Calculated properties

Ni4PtCo2Fe (Pmmm) was studied in PET-OMat-S (machine-learned potential) (remark: without LO-TO splitting), where its top optical phonon equals 261 cm⁻¹.
YbAsO4 (I41/amd) (+3% uniaxial strain along [001]) was studied in MACE-MPA-0 (machine-learned potential), where its energy relative to the unstrained cell equals 5.545 meV/atom and its uniaxial stress, positive in tension equals 3.995 GPa.